Simulation summary

- gas-phase dissociative ionization e⁻ + GaMe2(NH3) → GaMe2⁺ + NH3 + 2 e⁻: B2GP-PLYP-D3(BJ)//ωB97X-D3(BJ) (remark: not checked against measurements) thermochemical threshold energy at 0 K 6.42 eV
- bare Ru(0001), bis(diethylamino)silane adsorbed on a full inhibitor layer of aniline (bound by aniline → C6H6N* + ½ H2; 1.9 per nm²), 1.57 nm² cell: transition-state theory on r2SCAN+rVV10 (remark: not checked against measurements; with estimated vibrations) Arrhenius activation energy of molecular desorption (250 °C) 2.46 eV, log10 of the prefactor of molecular desorption in s⁻¹ (250 °C) 20.5, log10 of the rate constant of molecular desorption in s⁻¹ (150 °C) -8.8, log10 of the rate constant of molecular desorption in s⁻¹ (250 °C) -3.2, log10 of the rate constant of molecular desorption in s⁻¹ (350 °C) 0.6
- amorphous Al2O3 film surface with an areal OH density of 7.2/nm², reaction SiH2Cl2 → SiH2Cl* + Cl*, 1.11 nm² supercell: r2SCAN+rVV10 (remark: not checked against measurements; a product has no bond to the surface, and might desorb; one patch of a glass that a learned potential made; other bonds change too; the slab has a lower form) reaction energy (from the separated reactants to the adsorbed products) -0.98 eV
- 4H-SiC (space group P63mc), Cr on C's site, on the 2a site with 4 Si neighbours at a mean 1.89 Å: DD-RSH-CAM (remark: less sure for a partly filled d or f shell; a charge may not be stable; this method missed its lab check) transition level above valence band (0/-1) 3.32 eV, transition level below conduction band (0/-1) 0.02 eV [experiment: SiC (4H, P63mc): defect level below the conduction band = 0.74 eV (for Cr, acceptor, deep Cr3 level, DLTS)]
- BuOH adsorbed on amorphous SiO2 with 4.1 F per nm², molecular adsorption, coverage 0.69 nm⁻²: rev-vdW-DF2//r2SCAN+rVV10 (remark: not checked against measurements; one small patch, and a learned potential made the glass; the surface is metastable, as it has a lower form) adsorption energy (negative if bound) -0.58 eV
- interstitial H in amorphous InGaZnO4 of low density (5.24 g/cm³), 168-atom sample no. 4, Fermi level at the conduction band minimum, against ½H2: HSE06 (remark: a learned potential made the glass; not checked against measurements) formation energy at the most stable site (charge +1) -0.95 eV, formation energy at the most stable site (charge -1, counting only the hydride at -1) 0.41 eV, formation energy at the most stable site (charge -1, as a hydroxyl beside two trapped electrons) -0.40 eV
- zinc blende aluminium phosphide (space group F-43m, no. 216), Ni_i defect: r2SCAN with HSE06 band edges (remark: a lower state may be missing; such peaks were too low in GaN) emission peak if radiative (electron capture at charge +1) 1.32 eV
- pristine monoclinic HfO2(001), surface Hf atom (bonded to 5 O, and to O of the adsorbate; 0.7 Å below the adsorbate-free surface's top heavy atom) beside reacted MoO2Cl2 (split into ClMoO2 (on Hf and O) and Cl (on Hf)), surface coverage 0.95 nm⁻²: r2SCAN ΔSCF on r2SCAN+rVV10 geometries (remark: its lab check passed, but had no case like this; the surface is metastable, as it has a lower form; its calibration, in a metal, may not carry over; other products may be lower; less sure for a transition metal in a compound) core-level Hf 4f7/2 binding energy (from the vacuum level of the adsorbate-free surface, calibrated to one measured line) 21.99 eV